Crystal	Symmetry	Method	Volume per atom [Å³ per atom]
Rb4Ta3SbO12	R3m	HSE06	13
CsSb4O6I	P6/mmm	r2SCAN+rVV10	23